[r²SCAN+rVV10] ordered Zr0.5Ti0.5S3 (space group Pm, No. 6): ρ = 3.48 g cm⁻³, formation energy with respect to competing phases = 17 meV per atom, cohesive energy of the solid = 4.95 eV/atom
[DFT (r2SCAN)] NNaSn (space group P63mc, No. 186): theoretical E_g (direct) = 1.76 eV
[phonons alone in r²SCAN, at 300 K] Al6Fe2NaSi3 (space group P6/mmm, No. 191): 300 K mean free path of conduction electrons = 13.9 nm
[PBEsol, harmonic] Ge2Nb2Ti (space group P4/mbm, No. 127), element: Ge: Ge RMS thermal displacement per Cartesian direction at 298 K from PBEsol = 0.059 Å
[DFT (r2SCAN)] Ir2Rh6Sc (space group Immm, No. 71): volume per atom = 14.4 A^3/atom
[DFT (r2SCAN)] H3Ti2 (space group P42/mcm, No. 132): ρ = 3.97 g cm⁻³, formation energy with respect to competing phases = 5 meV per atom, cohesive energy of the solid = 3.76 eV/atom, density of states at the Fermi energy = 0.26 per eV per atom
[the Bethe-Salpeter equation (on r²SCAN's bands)] CFKLi2O3 (space group P6322, No. 182): BSE binding energy of the lowest singlet exciton = 3.457 eV, energy difference ΔE between the lowest bright exciton and the lowest singlet state = 1619 meV, total oscillator strength of the first bright excitonic transition = 0.15 per nm³, oscillator strength f of the lowest-energy bright exciton, maximized over light polarization = 0.2 per nm³, exciton singlet–triplet splitting = 316.9 meV
[DFT (r2SCAN)] BF4K (space group Cmcm, No. 63): electronic dielectric constant = 1.72
[DFT (PBEsol)] LiPt2Zn (space group P4/mmm, No. 123): volume per atom = 13.1 A^3/atom
[r²SCAN+rVV10] BaNaP (space group P-62m, No. 189): E_f = -0.99 eV/atom
[hybrid DFT (HSE06)] P4Sr3 (space group Fdd2, No. 43): theoretical electronic band gap = 1.49 eV
[r²SCAN+D4] 2H-CdI2 (space group P-3m1): minimum optical phonon frequency at q = 0 = 55 1/cm, top of the phonon spectrum at Γ with the LO–TO correction applied = 148 1/cm, minimum principal static dielectric constant ε_s,min = 5.04
[hybrid DFT (HSE06)] AuCa3Na2Sb3 (space group Imm2, No. 44): volume per atom = 31.9 A^3/atom
[r²SCAN+rVV10] Bi3KNa2 (space group P4/mmm, No. 123): E_f = -0.40 eV/atom
[DFT (r2SCAN)] F6GaTl3 (space group Fm-3m, No. 225): net spin moment = 0.00 μB per atom
[vdW-DF-cx] β-GaSe (space group P63/mmc): theoretical electronic band gap = 0.85 eV [experiment: band gap 2.09 eV (hexagonal)]